DFT results

Bi(0001) coating on corundum-type Al2O3(01−12) | r2SCAN+rVV10 (remark: this method failed a lab check: a work of adhesion's change between two substrates) | work of interfacial separation per unit area 0.39 J/m2 | work of adhesion W_ad (at most 2γ_metal) 0.39 J/m2 | equilibrium contact angle 76 °
hexagonal Ti(10-10) on a tetragonal BaTe2(100) substrate | r2SCAN+rVV10 with HSE06 band edges (remark: this method failed a lab check: a barrier's change between two metals on one substrate) | n-type barrier height 0.65 eV | p-type barrier height 0.43 eV
Tb0.7Zr0.3O1.65/GaAs insulator-semiconductor interface | r²SCAN (remark: a learned potential made the glass; this method failed its lab check) | density ρ of the insulating film 7.139 g/cm³ | high-frequency dielectric constant of the insulator 4.028
interstitial fluorine segregated at the NiGe(212)/Ge(001) interface, impurity sheet density 1.55×10¹⁴ cm⁻² | r²SCAN (remark: another sort of site lies lower; the Fermi level reaches a band edge; an idealized interface; this method failed its lab check) | electron Schottky barrier height shift, doped minus undoped 0.03 eV
cubic Na(100) on a cubic PrN(100) substrate | r2SCAN+rVV10 with HSE06 band edges (remark: this method failed a lab check: a barrier's change between two metals on one substrate; 4f levels left out) | n-type barrier height -0.45 eV | p-type barrier height 0.86 eV
cubic Cu(111) on rhombohedral GeSb2Te4(0001) | r2SCAN+rVV10 (remark: this method failed a lab check: work of separation) | interface separation energy 1.10 J/m2
Pm-3m VRh3(100) on Pnnm FeSe2(101) | r2SCAN+rVV10 (remark: this method failed a lab check: work of separation) | interface separation energy 2.73 J/m2
Al in place of Si at the interface of SiO2 on Si(001), rough model, 1.69×10¹⁴ per cm² | HSE06 (remark: a nearly equal site gives another shift; energies inside the insulator are largely the cost of charging the slab; an idealized interface; this method failed its lab check) | site energy w.r.t. the main interface site (substitutional, bulk-like Si) 0.93 eV | site energy w.r.t. the main interface site (substitutional, 1st Si atomic layer) 0.00 eV
tetragonal CuInTe2(110) grown on tetragonal CdSnAs2(110) | r2SCAN+rVV10 (remark: not checked against measurements) | valence band offset ΔE_v (positive if lower in CdSnAs2) 0.38 eV | conduction band offset ΔE_c (positive if lower in CdSnAs2) 0.67 eV
I-42d AgAlTe2(110) on F-43m InAs(110), fit 2 | r2SCAN+rVV10 with dielectric-dependent hybrid r2SCAN band edges (remark: this method missed its lab check) | valence band offset ΔE_v (positive if lower in InAs) -0.32 eV | conduction band offset ΔE_c (positive if lower in InAs) 1.67 eV
In(101) coating on ZnGa2O4(001) | r2SCAN+rVV10 with HSE06 band edges | n-type barrier height 0.51 eV
Mo2S3 contact to GaN(000-1) | r2SCAN with HSE06 band edges (remark: this method failed its lab check) | n-type barrier height 1.92 eV | p-type barrier height 1.23 eV
PtRe/HfSiO4 gate stack | r²SCAN (remark: a learned potential made the glass; this method failed a lab check: effective work function on HfO₂) | WF_eff 4.882 eV
Ca0.7Ga0.3O0.99N0.11/Ge insulator-semiconductor interface | r2SCAN with hybrid band edges (remark: a learned potential made the glass; this method failed its lab check) | conduction band offset ΔE_c (positive if lower in Ge) 1.642 eV | valence band offset ΔE_v (positive if lower in Ca0.7Ga0.3O0.99N0.11) 2.074 eV
Cl as an interstitial at the interface of Al0.5Ga0.5As on GaAs(001), 1.56×10¹⁴ per cm² | r²SCAN | E(solute at interface) − E(solute in bulk Al0.5Ga0.5As) -0.03 eV | change in band lineup (Al0.5Ga0.5As minus GaAs) 0.06 eV
ScCo contact to CdS(10-10) | r²SCAN | interface energy E_int -0.49 J/m2